First-principles data

Within DFT (LDA), substitutional Al on the Sn site (Al_Sn) in Cd2SnO4 (cadmium tin oxide) (#55) (1 out of 4) is found to have a substitution energy E_sub of -1.29 eV.